With PBEsol on HSE06 geometries, we obtain for a native O interstitial in c-indium(III) oxide (charge +1, spin 1/2, about C1 symmetry, nucleus: In with 6 O at 2.12 to 2.24 Å, 4.62 Å from the atom with the most spin) (remark: the isotropic part lacks core polarization) an indium-115 isotropic HFC constant of -9.00 MHz and a ¹¹⁵In anisotropic HF coupling A<sub>aniso</sub> (A∥ = A<sub>iso</sub> + 2A_aniso) of 0.35 MHz. With DD-PBE0 on HSE06 geometries, we obtain for Zn-site Mg neighboring a vacant Zn site in IGZO (P2/m) (Ga and Zn ordered in rows, charge -1, spin 1/2, about C1 symmetry, nucleus: In with 6 O at 2.09 to 2.24 Å, 4.73 Å from the atom with the most spin) (remark: this charge is never the stable one; the isotropic part lacks core polarization) an indium-115 isotropic HFC constant of -14.7 MHz and a ¹¹⁵In anisotropic HF coupling A<sub>aniso</sub> (A∥ = A<sub>iso</sub> + 2A_aniso) of 0.60 MHz.